First-principles data

Task: estimate the r2SCAN+rVV10 result for a single F adatom on Ir(100).
Answer: shortest adatom–Ir bond length at the saddle point of the hop with the lowest activation energy 1.95 Å, z_TS − z_top(clean) for the lowest-barrier hop 1.90 Å, Bader charge at the transition state for the most favourable hop -0.60 e and abs(μ_spin) on the adatom (Hirshfeld, easiest-hop saddle) 0.00 Bohr magnetons